Calculated properties

r2SCAN+rVV10 predicts that C$_{12}$H$_{4}$N$_{2}$S$_{2}$ in #2 has a hole effective mass along a of 1.0 m0.
r²SCAN predicts that Li2HgHfF8 in I-4 has a m$_{h}$* (ab plane) of 16 m0 and a hole effective mass along the c axis of 38 m0.
r2SCAN+U predicts that CrVO3 in P1 has a hole effective mass at 10° from the a* axis of 7.2 m0 and a hole effective mass at 10° from [01$\bar{1}$] of 23 m0.
r²SCAN gives cryolite-type Na$_{3}$CuF$_{6}$ a hole eff. mass (b direction) of 32 m0.
r2SCAN+U predicts that SrCoF4 in Ama2 has a hole effective mass along a of 13 m0.
r²SCAN predicts that BaIn$_{2}$O$_{4}$ in #11 has a m$_{h}$ at 2° to [100] of 1.4 m0, a hole eff. mass (b direction) of 3.5 m0 and an effective hole mass along a direction tilted 2° from the normal to the a–b plane of 8.3 m0.
r²SCAN predicts that PaCmO4 in R-3m has a m$_{h}$* (ab plane) of 8.5 m0 and a hole effective mass along the c axis of 32 m0.
r²SCAN gives RbMnPaN$_{3}$ in #11 a hole eff. mass (b direction) of 0.42 m0.
r²SCAN predicts that Cs2RbNdF6 in P21/c has a hole eff. mass (b direction) of 7.9 m0, a hole effective mass along a of 8.0 m0 and an out-of-plane hole effective mass (⊥ ab) of 16 m0.
r2SCAN+U predicts that CaMg$_{30}$NiO$_{32}$ in #123 has a m$_{h}$* (ab plane) of 33 m0 and a hole effective mass along the c axis of 0.70 m0.
r²SCAN predicts that Sc2O2S in P63/mmc has a m$_{h}$* (ab plane) of 0.74 m0 and a hole effective mass along the c axis of 6.2 m0.
r²SCAN gives CsBe$_{2}$P$_{3}$O$_{10}$ in #15 a hole effective mass at 9 degrees from the crystallographic c direction of 26 m0.
r²SCAN gives Dy$_{2}$MoO$_{6}$ in #15 a hole effective mass along the c axis of 0.78 m0.
r²SCAN predicts that LiScSiO$_{4}$ in #62 has a hole eff. mass (b direction) of 1.3 m0, a hole effective mass along the c axis of 17 m0 and a hole effective mass along a of 37 m0.
r2SCAN+rVV10 gives darapskite (Na$_{3}$(NO$_{3}$)(SO$_{4}$)·H$_{2}$O) a hole effective mass along a of 18 m0 and a hole eff. mass (b direction) of 22 m0.
r2SCAN+rVV10 predicts that CO$_{2}$ in #167 has a m$_{h}$* (ab plane) of 9.0 m0 and a hole effective mass along the c axis of 7.9 m0.
r2SCAN+rVV10 predicts that BaAl$_{2}$Cl$_{8}$ in #13 has a hole effective mass at 5 degrees from the crystallographic c direction of 2.7 m0, a hole eff. mass (b direction) of 4.3 m0 and a hole effective mass at 5° from the a* axis of 23 m0.
r2SCAN+U predicts that Tl$_{2}$Ni$_{3}$F$_{8}$ in #12 has a m$_{h}$ at 2° to [100] of 1.6 m0, a hole eff. mass (b direction) of 4.7 m0 and an effective hole mass along a direction tilted 2° from the normal to the a–b plane of 7.5 m0.
r2SCAN+U gives V$_{4}$Si$_{4}$O$_{13}$ in #2 a m$_{h}$ at 18° to [100] of 8.5 m0 and a hole effective mass at 16° from [1$\bar{1}$0] of 25 m0.
r2SCAN+rVV10 predicts that K$_{2}$CuCl$_{3}$ in #62 has a hole eff. mass (b direction) of 1.9 m0 and a hole effective mass along the c axis of 46 m0.
r²SCAN predicts that Ba$_{3}$Er$_{2}$O$_{5}$F$_{2}$ in #139 has a m$_{h}$* (ab plane) of 0.88 m0.
r²SCAN gives BaNb$_{2}$O$_{6}$ in #55 a hole effective mass along the c axis of 1.1 m0, a hole eff. mass (b direction) of 4.0 m0 and a hole effective mass along a of 7.4 m0.
r2SCAN+rVV10 predicts that RbCd$_{3}$Br$_{7}$ in #12 has a hole eff. mass (b direction) of 0.79 m0, a hole effective mass at 9° from [101] of 1.3 m0 and an effective hole mass along a direction tilted 23° from the normal to the a–b plane of 4.7 m0.
r²SCAN gives Ba$_{2}$RhNbO$_{6}$ in #194 a m$_{h}$* (ab plane) of 3.0 m0 and a hole effective mass along the c axis of 18 m0.
r2SCAN+rVV10 gives RbSrZnCl$_{5}$ in #15 a hole effective mass at 14° from [101] of 5.4 m0, a hole effective mass at 9° from [10$\bar{1}$] of 7.5 m0 and a hole eff. mass (b direction) of 14 m0.
r²SCAN gives KNaYF5 in C2/c a hole eff. mass (b direction) of 15 m0 and a hole effective mass at 4° from the a* axis of 21 m0.
r2SCAN+rVV10 predicts that C5H5NO2 in P212121 has a hole effective mass along a of 3.9 m0.
r2SCAN+rVV10 predicts that K2Cu2USe4 in C2/m has a hole eff. mass (b direction) of 0.53 m0 and a hole effective mass along the c axis of 49 m0.
r2SCAN+U predicts that MnPtF$_{6}$ in #148 has a m$_{h}$* (ab plane) of 36 m0 and a hole effective mass along the c axis of 34 m0.
r2SCAN+rVV10 predicts that C$_{4}$H$_{8}$O$_{2}$S$_{2}$ in #14 has a hole eff. mass (b direction) of 3.6 m0, an effective mass of holes in the [10$\bar{1}$] direction of 3.9 m0 and a hole effective mass at 22° from [101] of 7.7 m0.
r²SCAN predicts that Ba$_{7}$Hf(BO$_{3}$)$_{6}$ in #148 has a m$_{h}$* (ab plane) of 8.7 m0 and a hole effective mass along the c axis of 5.3 m0.
r²SCAN gives Ba$_{3}$CaRhO$_{6}$ in #167 a m$_{h}$* (ab plane) of 5.8 m0 and a hole effective mass along the c axis of 3.0 m0.